First-principles data

formula, symmetry, theory, result
Zn2InAl, "R-3m, No. 166", DFT (r2SCAN), shortest Zn–Al bond length 2.66 Å; shortest Zn–In bond length 2.88 Å
K3UCl6, P21/c, r²SCAN+U shifted to the HSE06 gap, n_∞ 1.64; clamped-ion dielectric permittivity ε(∞) 2.69; refractive index n (λ = 589 nm) 1.68; Δn (long-wavelength limit) 0.008; birefringence Δn at 589 nm 0.009; Abbe number V_d 19